According to r2SCAN, Y-site Hf (14-fold site) in tetragonal Y4RuPt3 (P4/mmm, no. 123) (1-in-16 replacement) has an electronic DOS in a window of about ±0.4 eV centered on the Fermi energy of 0.431 states/eV per atom. According to HSE06, a neutral vanadium vacancy (site 1 of 2) in tetragonal V3Sn (P4/mmm, no. 123) (supercell size: 32 atoms) has an electronic DOS in a window of about ±0.4 eV centered on the Fermi energy of 0.623 states/eV per atom. At the PBEsol level, a neutral In vacancy (site 2 of 3) in monoclinic In3Al2N3As2 (Cm, no. 8) (supercell size: 30 atoms) shows an electronic DOS in a window of about ±0.4 eV centered on the Fermi energy of 0.274 states/eV per atom. At the PBEsol level, a neutral Sc vacancy in ScNiNO (Pmmm) (32-atom cell) shows an electronic DOS in a window of about ±0.4 eV centered on the Fermi energy of 0.468 states/eV per atom, a total spin moment per cell of 0.000 μ_B and a largest single-site spin moment (m_max) of 1.065 μ_B. At the rev-vdW-DF2 level, NbRu3Co2Al4 (P4mm) shows an electronic DOS in a window of about ±0.4 eV centered on the Fermi energy of 0.638 states/eV per atom. According to PBEsol, Ru-site Ni in tetragonal CrRuIr6 (P4/mmm, no. 123) (1-in-4 replacement) (remark: doubtful) has an electronic DOS in a window of about ±0.4 eV centered on the Fermi energy of 0.937 states/eV per atom, a spin polarization near E_F of 1.97 %, a total spin moment per cell of 0.697 μ_B and a largest single-site spin moment (m_max) of 1.141 μ_B. According to HISS, a neutral P self-interstitial in tetragonal Al2NP (P-4m2, no. 115) (supercell size: 32 atoms) (remark: doubtful: the average over energy may be far from the value at the Fermi level itself, and can even change the other way) has an electronic DOS in a window of about ±0.4 eV centered on the Fermi energy of 0.096 states/eV per atom. According to r2SCAN+SOC, a neutral Sc self-interstitial in tetragonal Y5Sc3 (P4mm, no. 99) (supercell size: 32 atoms) has an electronic DOS in a window of about ±0.4 eV centered on the Fermi energy of 1.589 states/eV per atom. At the PBEsol level, Ag-site Au in monoclinic SrAgZn2In (C2, no. 5) (1-in-5 replacement) shows an electronic DOS in a window of about ±0.4 eV centered on the Fermi energy of 0.495 states/eV per atom. At the r2SCAN+D3(BJ)-ATM level, a neutral Sc vacancy in cubic ScCu5 (F-43m, no. 216) (supercell size: 48 atoms) shows an electronic DOS in a window of about ±0.4 eV centered on the Fermi energy of 0.510 states/eV per atom. At the HSE06 level, NaCl-type gallium telluride shows an electronic DOS in a window of about ±0.4 eV centered on the Fermi energy of 0.374 states/eV per atom. According to r2SCAN, a neutral Ru vacancy in tetragonal LaRu2Zn2C (P4/mmm, no. 123) (supercell size: 24 atoms) has an electronic DOS in a window of about ±0.4 eV centered on the Fermi energy of 0.462 states/eV per atom. According to r2SCAN, As-site P (site 2 of 3) in orthorhombic La2RuNi3As4 (C222, no. 21) (1-in-12 replacement) has an electronic DOS in a window of about ±0.4 eV centered on the Fermi energy of 0.540 states/eV per atom. According to HISS+SOC, a neutral S vacancy (next to 1 Sn and 2 Ta) in a sheet of TiSn2TaS8 (supercell size: 36 atoms) has an electronic DOS in a window of about ±0.4 eV centered on the Fermi energy of 0.124 states/eV per atom. According to r2SCAN, cubic Mg4Nb4FeRu3Ni4 (P-43m, no. 215) has an electronic DOS in a window of about ±0.4 eV centered on the Fermi energy of 0.727 states/eV per atom and a mixing energy relative to MgNbRuNi and MgNbFeNi in the F-43m structure of 2.824 meV/atom. At the HSE06 level, tetragonal HfTiIr2Co2Zn2 (P-4m2, no. 115) shows an electronic DOS in a window of about ±0.4 eV centered on the Fermi energy of 0.134 states/eV per atom.